Crystal, Symmetry, Method, Remark, Result
MgV2O6, C2/c, r2SCAN meta-GGA, -, highest phonon frequency 1054 cm-1; highest longitudinal phonon frequency at gamma 1053 cm-1; mean phonon frequency 415 cm-1; Debye temperature of the mean phonon frequency 797 K; widest phonon gap 60 cm-1; zero point energy 77.2 meV/atom
SrSbO2F, P2_1/m, r2SCAN meta-GGA, -, highest phonon frequency 722 cm-1; highest longitudinal phonon frequency at gamma 722 cm-1; mean phonon frequency 266 cm-1; Debye temperature of the mean phonon frequency 511 K; widest phonon gap 31 cm-1; zero point energy 49.5 meV/atom
Cs2Rb3KI6 (cesium rubidium potassium iodide), C2/m, r²SCAN+rVV10, -, highest phonon frequency 111 cm-1; highest longitudinal phonon frequency at gamma 111 cm-1; mean phonon frequency 60 cm-1; Debye temperature of the mean phonon frequency 115 K; widest phonon gap 0 cm-1; zero point energy 11.2 meV/atom
Zn2TaN3 (zinc tantalum nitride), Cmc2_1, r2SCAN meta-GGA, -, highest phonon frequency 851 cm-1; highest longitudinal phonon frequency at gamma 847 cm-1; mean phonon frequency 360 cm-1; Debye temperature of the mean phonon frequency 691 K; widest phonon gap 127 cm-1; zero point energy 67.0 meV/atom
α-Rh2As, -, r2SCAN meta-GGA, -, highest phonon frequency 268 cm-1; mean phonon frequency 183 cm-1; Debye temperature of the mean phonon frequency 351 K; widest phonon gap 18 cm-1; zero point energy 34.0 meV/atom; isochoric specific heat at 298 K 0.248 J/(g K)
HfIr3 intermetallic, Pm-3m, r2SCAN meta-GGA, -, highest phonon frequency 203 cm-1; mean phonon frequency 139 cm-1; Debye temperature of the mean phonon frequency 267 K; widest phonon gap 0 cm-1; zero point energy 25.9 meV/atom; isochoric specific heat at 298 K 0.127 J/(g K)
C15 YbCo2, -, r2SCAN meta-GGA, -, highest phonon frequency 260 cm-1; mean phonon frequency 141 cm-1; Debye temperature of the mean phonon frequency 271 K; widest phonon gap 0 cm-1; zero point energy 26.3 meV/atom; isochoric specific heat at 298 K 0.246 J/(g K)
Ca4BiAsO, I4mm, r2SCAN meta-GGA, -, highest phonon frequency 437 cm-1; highest longitudinal phonon frequency at gamma 405 cm-1; mean phonon frequency 178 cm-1; Debye temperature of the mean phonon frequency 342 K; widest phonon gap 10 cm-1; zero point energy 33.1 meV/atom
TaO2 (tantalum oxide), Pbca, r2SCAN meta-GGA, "may be too low, without LO-TO splitting", highest phonon frequency 790 cm-1
ScAg2 intermetallic, I4/mmm, r2SCAN meta-GGA, -, highest phonon frequency 247 cm-1; mean phonon frequency 136 cm-1; Debye temperature of the mean phonon frequency 260 K; widest phonon gap 31 cm-1; zero point energy 25.2 meV/atom; isochoric specific heat at 298 K 0.275 J/(g K)
AgTaO(SeO3)2, Cmcm, r²SCAN+rVV10, -, highest phonon frequency 947 cm-1
LaYS3 (lanthanum yttrium sulfide), P2_1/m, r2SCAN meta-GGA, -, highest phonon frequency 349 cm-1; highest longitudinal phonon frequency at gamma 349 cm-1; mean phonon frequency 183 cm-1; Debye temperature of the mean phonon frequency 352 K; widest phonon gap 0 cm-1; zero point energy 34.1 meV/atom
X1-Gd2SiO5, -, r2SCAN meta-GGA, -, highest phonon frequency 1061 cm-1; highest longitudinal phonon frequency at gamma 1047 cm-1; mean phonon frequency 392 cm-1; Debye temperature of the mean phonon frequency 751 K; widest phonon gap 274 cm-1; zero point energy 72.9 meV/atom
Co3Al3Si (cobalt aluminum silicide), R-3m, r2SCAN meta-GGA, -, highest phonon frequency 446 cm-1; mean phonon frequency 262 cm-1; Debye temperature of the mean phonon frequency 503 K; widest phonon gap 18 cm-1; zero point energy 48.8 meV/atom; isochoric specific heat at 298 K 0.529 J/(g K)
Ca2Sn intermetallic, Pnma, r2SCAN meta-GGA, -, highest phonon frequency 220 cm-1; mean phonon frequency 129 cm-1; Debye temperature of the mean phonon frequency 247 K; widest phonon gap 0 cm-1; zero point energy 24.0 meV/atom; isochoric specific heat at 298 K 0.363 J/(g K)
Bi3RuO7, C2221, r2SCAN meta-GGA, "has imaginary modes; may be too low, without LO-TO splitting", highest phonon frequency 713 cm-1